DFT results

zinc-blende boron monophosphide [F-43m] was studied in derived from VASP (r²SCAN), and from the RPA on the lowest face (on RPBE's orbitals, with r²SCAN's relaxation), where its Griffith toughness by the RPA equals 1.34 MPa √m.
Within derived from our DFT code (r²SCAN), and from the RPA on the lowest face (on RPBE's orbitals, with r²SCAN's relaxation), BeFeSi [I4mm] is found to have a Griffith toughness by the RPA of 1.40 MPa √m.